Computed values

1. trigonal aluminum gallium nitride AlGaN2 in P3m1: r2SCAN meta-GGA mean electron mass 0.24 m_e
2. trigonal Sn2SSe3 in P-3m1, -0.5% isotropic strain within the (0001) plane: PBE+D3(BJ) mean electron mass 0.29 m_e
3. monoclinic CuC5N3H4S in P21, under 2 GPa pressure: PBE+D3 (remark: doubtful) mean electron mass 3.44 m_e
4. tetragonal yttrium gallium aluminum nitride YGa2AlN4 in I-4m2: r2SCAN meta-GGA mean electron mass 0.28 m_e
5. HfZr3O8 in P-4m2: r2SCAN meta-GGA mean electron mass 0.90 m_e
6. wurtzite magnesium oxide in P63mc: DFT-LDA mean electron mass 0.34 m_e
7. monoclinic Cs2Ge2Cl3Br3 in Cm: DFT-LDA (remark: doubtful: the gap is so narrow that the bands may be inverted) mean electron mass 0.07 m_e
8. Cd2HgF6 in Immm, -1% biaxial strain in the (100) plane: DFT-LDA mean electron mass 0.35 m_e
9. monoclinic scandium aluminum indium nitride Sc5AlIn2N8 in P2, -2.25% equibiaxial strain in (001), other strain components zero: DFT (PBE) mean electron mass 0.44 m_e
10. tetragonal lead titanium tin oxide Pb2TiSnO6 in I4mm, -0.8% isotropic strain within the (001) plane: r2SCAN meta-GGA mean electron mass 0.34 m_e
11. monoclinic tantalum niobium vanadium oxide Ta2NbVO10 in Pm: DFT (PBE) (remark: doubtful) mean electron mass 3.94 m_e
12. BaAl2HfO6 in P4/mmm, at 7.5 GPa: optB86b-vdW mean electron mass 0.54 m_e
13. LaLuSc2O6 in P-3m1, +0.5% biaxial strain in the (0001) plane: r2SCAN meta-GGA mean electron mass 0.95 m_e
14. trigonal indium aluminum nitride InAlN2 in P3m1, under uniaxial strain of +1.5% in the [1-100] direction: GLLB-SC mean electron mass 0.19 m_e
15. In3GaSe2S2 in P3m1: PBE+D3(BJ) mean electron mass 0.13 m_e
16. Ge3Si7 in R3m: DFT (PBEsol) (remark: doubtful: the gap is so narrow that the bands may be inverted) mean electron mass 0.28 m_e
17. cubic magnesium cadmium oxide Mg3CdO4 in Pm-3m: r2SCAN meta-GGA mean electron mass 0.28 m_e
18. CdScInO4 in R3m: r2SCAN meta-GGA mean electron mass 0.27 m_e
19. monoclinic sodium bismuth titanate (NaBiTi2O6) in C2/m, +2% equibiaxial strain in (100), other strain components zero: DFT (PBE) mean electron mass 1.66 m_e
20. trigonal GaAlBN3 in P3m1: DFT (PBE) mean electron mass 0.40 m_e
21. monoclinic CdSnSi2O7 in C2, +1.5% isotropic strain within the (001) plane: DFT (PBE) mean electron mass 0.35 m_e
22. tetragonal InSi2VO8 in I-4m2: DFT (PBEsol) mean electron mass 2.00 m_e
23. Be2ZnF6 in C222, +1.6% biaxial strain in the (001) plane: r2SCAN meta-GGA mean electron mass 0.77 m_e
24. Mg2Hg4S5Se in P3m1: DFT (PBE) (remark: doubtful: the gap is so narrow that the bands may be inverted) mean electron mass 0.05 m_e
25. monoclinic yttrium gallium aluminum nitride Y3Ga2Al3N8 in Pm: DFT-LDA mean electron mass 0.25 m_e
26. hexagonal Ge3Si3N8 in P-6, +1.2% isotropic strain within the (0001) plane: DFT (PBE) mean electron mass 0.35 m_e
27. rhombohedral MgCdInGa3O8 in R3m: DFT-LDA mean electron mass 0.22 m_e
28. orthorhombic tungsten molybdenum selenide W3MoSe8 in Imm2: GFN1-xTB (tight binding) (remark: doubtful) mean electron mass 0.72 m_e
29. Sr2TiSnO6 in P4/mmm, +3.38% shear strain between [001] and [100]: DFT-LDA (remark: doubtful) mean electron mass 1.58 m_e
30. tetragonal magnesium zinc selenide Mg3ZnSe4 in P4/mmm: DFT-LDA (remark: doubtful: the gap is so narrow that the bands may be inverted) mean electron mass 0.24 m_e
31. 4H-ZnS in P63mc: DFT (PBEsol) mean electron mass 0.17 m_e; vs experiment: ZnS (phase not stated): electron mass = 0.28 m_e (at Γ)
32. cubic boron arsenide: WC mean electron mass 0.29 m_e